Compound	Space group	Case	Theory	Calculated band gap [eV]	measured
(010) β-NaFeO2-type zinc germanium nitride surface	-	9.6 Å thick film	HSE06@PBE	3.00	bulk ZnGeN2 (orthorhombic, Pna21): band gap = 3.3 eV
Zn2SSe	Pmc2_1, No. 26	-	HSE06@PBE	2.58	-
greenockite (cadmium sulphide)	-	(10-10) facet, 10.7 Å thick film	PBE	1.52	bulk CdS (greenockite, P63mc): band gap = 2.4 eV
AsPTe3	C2/m, No. 12	2D sheet, number of layers: 1	HSE06@PBE	0.75	-
rutile germania	-	-	HSE06@PBE	3.42	band gap = 4.68 eV (rutile)
rock-salt yttrium monosulfide	Fm-3m, No. 225	-	AM05	0.00	band gap = 0 eV (a metal, no gap)
ilmenite-type ZnGeO3	R-3	-	HSE06@PBE	4.28	-
(11-20) GaAlN2 surface	P3m1, No. 156	9.5 Å thick film	GLLB-SC	4.21	-
MnCoF4	-	(100) film, about 10 Å thick ({110} on the underlying tetragonal axes), with Br for the outermost F	PBEsol	0.00	-
sphalerite (zinc sulphide)	-	(110) facet, 5.7 Å thick film	PBEsol	2.29	bulk ZnS (zinc blende, F-43m): band gap = 3.7 eV
NbWS3Se	C2/m, No. 12	2D sheet, 2-layer	PBE+D3(BJ)	0.00	-
KHS	P21/m	(010) surface, 9.7 Å film	PBE+D3	3.16	-